| Formula | Space group | Theory | Result |
|---|---|---|---|
| Sr2ZnGeSi2(10-13) | P6_3/mmc | r2SCAN | surface formation energy 0.79 J m⁻² |
| CsLi2(OH)3 | Cmcm | r2SCAN | calculated density 3.13 g/cm3; signed distance to the hull of all other phases (positive above) 8 meV/atom; cohesive energy of the solid 3.73 eV atom⁻¹ |